Calculated properties

At the r2SCAN meta-GGA level, monoclinic Ba<sub>2</sub>Al<sub>3</sub>InSe<sub>4</sub>Te<sub>4</sub> [Pm] shows a heat of formation of -1.23 eV atom⁻¹. At the HSE06 hybrid DFT level, InGa3N3As [Cm] shows a heat of formation of -0.05 eV atom⁻¹. According to HSE06 hybrid DFT, tetragonal BaAu<sub>2</sub>Ge<sub>2</sub> [I4/mmm] has a heat of formation of -0.49 eV atom⁻¹. According to r2SCAN meta-GGA, HgMg2ZnSeTe3 [Amm2] has a heat of formation of -0.75 eV atom⁻¹. At the r2SCAN+D4 level, rhombohedral HgCd<sub>4</sub>Se<sub>5</sub> [R3m] shows a heat of formation of -0.64 eV atom⁻¹. At the HSE06 hybrid DFT level, tetragonal Ba<sub>5</sub>SrZn<sub>2</sub> [I4/mmm] shows a heat of formation of -0.08 eV atom⁻¹. At the r2SCAN meta-GGA level, trigonal HfTi<sub>2</sub>Ga<sub>3</sub> [P-3m1] shows a heat of formation of -0.33 eV atom⁻¹. At the DFT-LDA level, Sn5SSe2Te2 [R3m] shows a heat of formation of -0.33 eV atom⁻¹. According to DFT-LDA, tetragonal YCuP<sub>2</sub> [I-4m2] has a heat of formation of -0.90 eV atom⁻¹. At the AM05 level, monoclinic CsCu<sub>2</sub>Cl<sub>2</sub>I [P2<sub>1</sub>/m] (remark: doubtful: it includes the strain energy of another functional's geometry) shows a heat of formation of -0.87 eV atom⁻¹. At the optB88-vdW level, monoclinic AgSn<sub>2</sub>P<sub>3</sub> [Cc] (remark: doubtful: it includes the strain energy of another functional's geometry) shows a heat of formation of 0.03 eV atom⁻¹. At the r2SCAN-L level, Sn2TiSe4S2 [C2/m] (remark: doubtful: it includes the strain energy of another functional's geometry) shows a heat of formation of -0.69 eV atom⁻¹. At the DFT (PBEsol) level, monoclinic CSi<sub>3</sub> [Cm] shows a heat of formation of 0.13 eV atom⁻¹. According to HSE06 hybrid DFT, tetragonal Sn<sub>2</sub>CuIn [P4/mmm] (remark: doubtful: it includes the strain energy of another functional's geometry) has a heat of formation of 0.22 eV atom⁻¹. According to PET-OMat-S (machine-learned potential), hexagonal Au<sub>3</sub>Cu<sub>2</sub>In [P-6m2] has a heat of formation of 0.07 eV atom⁻¹. According to DFT-LDA, orthorhombic ZrTaSi<sub>2</sub>Te<sub>2</sub> [Imma] (remark: doubtful: it includes the strain energy of another functional's geometry) has a heat of formation of -0.63 eV atom⁻¹. At the optB88-vdW level, tetragonal CaPdCuGa<sub>2</sub> [I-4m2] (remark: doubtful: it includes the strain energy of another functional's geometry) shows a heat of formation of -0.50 eV atom⁻¹. At the optB88-vdW level, monoclinic Au<sub>4</sub>SnSiBi<sub>4</sub> [Pm] (remark: doubtful: it includes the strain energy of another functional's geometry) shows a heat of formation of 0.06 eV atom⁻¹. At the PET-OMAD-S (machine-learned potential) level, monoclinic Pb<sub>7</sub>S<sub>2</sub>Se<sub>2</sub>Te<sub>3</sub> [C2/m] shows a heat of formation of -0.45 eV atom⁻¹. At the DFT-LDA level, MoRh2Al [I4/mmm] (remark: doubtful: it includes the strain energy of another functional's geometry) shows a heat of formation of -0.44 eV atom⁻¹. According to PET-MAD-S 1.6 (machine-learned potential), triclinic In<sub>2</sub>AlGaS<sub>6</sub> [P1] has a heat of formation of -0.90 eV atom⁻¹. According to SevenNet-0 (machine-learned potential), KHF2 [R-3m] has a heat of formation of -2.29 eV atom⁻¹. In experiments on KHF2 (I4/mcm), the formation enthalpy is -928.4 kJ/mol (298 K). According to DFT-LDA, orthorhombic TiVSi<sub>2</sub> [Pmn2<sub>1</sub>] (remark: doubtful: it includes the strain energy of another functional's geometry) has a heat of formation of -0.65 eV atom⁻¹. At the PET-MAD-S 1.6 (machine-learned potential) level, tetragonal TiRh<sub>4</sub> [I4/m] shows a heat of formation of -0.44 eV atom⁻¹.